{"compound": "wurtzite AlN", "space_group": "P63mc", "system": "vanadium (V, which isn't a vacancy) on Al's site, net spin 1 μB at charge +1 and 2 μB at charge 0", "method": "r²SCAN + one-dimensional multiphonon theory with HSE06 coupling", "remark": "other routes probably dominate; depends on where the coupling is taken; such values missed their lab check badly, and real capture can be far faster", "direct multiphonon capture cross-section at 300 K (hole capture at charge 0) [cm²]": 5e-21}
{"compound": "InAlP2", "space_group": "P-4m2", "system": "Rh on Al's site, with the pure elements as reservoirs", "method": "rev-vdW-DF2 with HSE06 band edges", "remark": "a lower state may be missing; not checked against measurements", "formation energy with Fermi level in mid gap [eV]": 2.11, "most stable charge with Fermi level in mid gap [e]": 0.00}
{"compound": "amorphous phase of In-Ga-Zn-O with 2:3:1 cation stoichiometry", "system": "O atom (bonded to 1 In and 2 Ga; 2.72 Å from the defect) at an O vacancy holding two H (charge +2; as one H on metal and a hydroxyl; the missing O was bonded to 2 In and 2 Ga; nearest metals Ga at 1.9 Å, Ga at 2.4 Å, In at 2.5 Å, In at 3.0 Å and In at 3.4 Å)", "method": "r2SCAN meta-GGA", "remark": "such values missed their lab check; a learned potential made the glass", "quadrupole coupling C_Q of ¹⁷O [MHz]": 4.80, "field-gradient asymmetry η": 0.46}
{"compound": "a shorted capacitor of polar (Pca21) Hf0.5Zr0.5O2 (001) between Ti-ended TiN(111) electrodes", "system": "8 cation planes thick, ordered alloy, rock-salt TiN strained to fit the film, abrupt single-domain model, polarization counted from cubic fluorite, with 1/2 O removed and 1/2 N added for each outermost cation at its top interface, polarized away from the top interface", "method": "HSE06 band edges on the r²SCAN+rVV10 line-up", "remark": "this method missed its lab check; the film became distorted at an interface", "electron barrier (interface that the polarization points away from) [eV]": 1.54, "electron barrier (interface that the polarization points toward) [eV]": 0.83, "hole barrier (interface that the polarization points away from) [eV]": 4.19, "hole barrier (interface that the polarization points toward) [eV]": 4.90}